V_O defect in the interface region of a-SiO2 on a-InGaZnO4, interface model 2, 1.8 Å into the amorphous SiO2 from interface 1, total charge 0, reaction: Si-Si + H2O → Si-OH + H-Si
functional: r2SCAN
remark: one path at one site in one model; the bonds that change differ from those named; may include a change elsewhere in the stack; more than one step, with one saddle converged; not checked against measurements
ETS relative to neutral site + H2O(g): -0.10 eV